N diffusion along the coherent interface of Ir(111) with Ru(0001), commensurate 1:1 supercell, rotated 0°, with Ru strained 0.5%/0.5% by PBEsol (remark: the same calculation in r2SCAN missed its lab check; an idealized interface) => E_m of interstitial N along [1̄01] 1.57 eV, E_m of interstitial N along [12̄1] 1.57 eV
N diffusing through the bulk of bcc Ta by RPBE (remark: the same calculation in r2SCAN missed its lab check) => migration barrier of interstitial N 1.39 eV
diffusive transport of nitrogen along the Cu(111)/TiN(111) coincidence interface (TiN terminated by Ti), domain-matched at 4:3 surface unit cells, 30° twist, TiN carrying strains of -2.4% and -2.4% by RPBE (remark: the same calculation in r2SCAN missed its lab check; an idealized interface) => E_m of interstitial N along [1̄01] 0.70 eV, E_m of interstitial N along [12̄1] 0.70 eV